Simulation summary

1. InS in C2/m: DFT (LDA) (remark: doubtful: it includes the strain energy of another functional's geometry) energy relative to the P-6m2 structure -5.08 meV/atom